{"formula": "SrLaPd2As2O2", "sg": "P4mm", "xc": "r2SCAN", "mass density [g/cm³]": 6.61, "energy relative to competing phases [meV per atom]": 49, "cohesive energy [eV/atom]": 5.00, "electronic density of states at the Fermi level N(EF) [per eV per atom]": 0.27}
{"formula": "BaSc19As13S7", "sg": "Pmmm", "xc": "r2SCAN", "mass density [g/cm³]": 4.50, "energy relative to competing phases [meV per atom]": 35, "cohesive energy [eV/atom]": 5.20, "electronic density of states at the Fermi level N(EF) [per eV per atom]": 0.28}
{"formula": "NiRh2Bi6", "sg": "Cm, #8", "xc": "r2SCAN", "mass density [g/cm³]": 10.99, "energy relative to competing phases [meV per atom]": 60, "cohesive energy [eV/atom]": 3.34, "electronic density of states at the Fermi level N(EF) [per eV per atom]": 0.39}
{"formula": "Ni3Cr2O6", "sg": "C2/m", "xc": "r2SCAN+U", "mass density [g/cm³]": 5.84}
{"formula": "Cu3PSe2S2", "sg": "C2, #5", "xc": "r2SCAN", "mass density [g/cm³]": 4.92, "energy relative to competing phases [meV per atom]": 15, "cohesive energy [eV/atom]": 3.53}
{"formula": "Ba3Ag4", "sg": "R-3, #148", "xc": "r2SCAN+rVV10", "mass density [g/cm³]": 6.35, "energy relative to competing phases [meV per atom]": 70, "cohesive energy [eV/atom]": 2.94, "electronic density of states at the Fermi level N(EF) [per eV per atom]": 0.64}
{"formula": "AuInO2", "sg": "R-3m", "xc": "r2SCAN", "mass density [g/cm³]": 9.68, "energy relative to competing phases [meV per atom]": 26, "cohesive energy [eV/atom]": 4.05}
{"formula": "marcasite-type FeSe2", "sg": "Pnnm, #58", "lab value": "density 7.134 g/cm³ (ferroselite, 298 K, X-ray cell volume)", "xc": "r2SCAN+rVV10", "mass density [g/cm³]": 7.27, "energy relative to competing phases [meV per atom]": -44, "cohesive energy [eV/atom]": 3.78}
{"formula": "pyrite-type PtBi2", "sg": "Pa-3", "lab value": "density 13.526 g/cm³ (pyrite, 298 K)", "xc": "r2SCAN+rVV10", "mass density [g/cm³]": 13.34, "energy relative to competing phases [meV per atom]": 7, "cohesive energy [eV/atom]": 4.01, "electronic density of states at the Fermi level N(EF) [per eV per atom]": 0.27}
{"formula": "WMoS4", "sg": "Pm, #6", "xc": "vdW-DF3-opt2", "mass density [g/cm³]": 6.35, "energy relative to competing phases [meV per atom]": -2}
{"formula": "Sr4Ru7P8", "sg": "P4_2/mmc, #131", "xc": "SCAN", "mass density [g/cm³]": 6.09, "electronic density of states at the Fermi level N(EF) [per eV per atom]": 0.41}
{"formula": "In3Nb2O4", "sg": "R-3m", "xc": "r2SCAN+rVV10", "mass density [g/cm³]": 7.36, "cohesive energy [eV/atom]": 5.49, "electronic density of states at the Fermi level N(EF) [per eV per atom]": 0.221}
{"formula": "LiMgHf2B5", "sg": "P-3m1", "xc": "r2SCAN", "mass density [g/cm³]": 6.93, "energy relative to competing phases [meV per atom]": 10, "cohesive energy [eV/atom]": 5.97, "electronic density of states at the Fermi level N(EF) [per eV per atom]": 0.12}
{"formula": "Na2BiTaO6", "sg": "P2_1/c, #14", "xc": "r2SCAN+rVV10", "mass density [g/cm³]": 7.32, "energy relative to competing phases [meV per atom]": 28, "cohesive energy [eV/atom]": 5.11}
{"formula": "CdSiAs2", "sg": "P-4m2, #115", "lab value": "CdSiAs2 (chalcopyrite, I-42d): density 5.12 g/cm³ (from lattice constants)", "xc": "r2SCAN+rVV10", "mass density [g/cm³]": 5.08, "energy relative to competing phases [meV per atom]": 98, "cohesive energy [eV/atom]": 3.16}
{"formula": "Li2VO3(OH)", "sg": "P2_1, #4", "xc": "r2SCAN+rVV10", "mass density [g/cm³]": 2.58, "cohesive energy [eV/atom]": 4.99}
{"formula": "In2W3O12", "sg": "P213", "xc": "PBEsol", "mass density [g/cm³]": 4.76, "energy relative to competing phases [meV per atom]": 36}
{"formula": "Ba23Sr6BeO30", "sg": "P1, #1", "xc": "PBE0", "mass density [g/cm³]": 5.73, "energy relative to competing phases [meV per atom]": 42}
{"formula": "Ta14Nb4W6GeS3", "sg": "P4mm", "xc": "r2SCAN", "mass density [g/cm³]": 14.40, "energy relative to competing phases [meV per atom]": 48, "cohesive energy [eV/atom]": 7.33, "electronic density of states at the Fermi level N(EF) [per eV per atom]": 0.61}
{"formula": "TlPt2Se3", "sg": "P-3m1, #164", "xc": "r2SCAN+rVV10", "mass density [g/cm³]": 10.00, "energy relative to competing phases [meV per atom]": -63, "cohesive energy [eV/atom]": 4.28}
{"formula": "MgCdS2", "sg": "Pna2_1, #33", "xc": "r2SCAN+rVV10", "mass density [g/cm³]": 3.52, "energy relative to competing phases [meV per atom]": 25, "cohesive energy [eV/atom]": 3.54}
{"formula": "Ca4LaPd15", "sg": "P4/mmm, #123", "xc": "r2SCAN", "mass density [g/cm³]": 9.05, "energy relative to competing phases [meV per atom]": 50, "cohesive energy [eV/atom]": 4.27, "electronic density of states at the Fermi level N(EF) [per eV per atom]": 0.62}
{"formula": "Ti2IrPd2", "sg": "I4/mmm", "xc": "r2SCAN", "mass density [g/cm³]": 11.04, "energy relative to competing phases [meV per atom]": 24, "cohesive energy [eV/atom]": 5.67, "electronic density of states at the Fermi level N(EF) [per eV per atom]": 0.59}
{"formula": "La3GeN", "sg": "Pm-3m, #221", "xc": "r2SCAN", "mass density [g/cm³]": 6.59, "energy relative to competing phases [meV per atom]": 44, "cohesive energy [eV/atom]": 5.13, "electronic density of states at the Fermi level N(EF) [per eV per atom]": 0.61}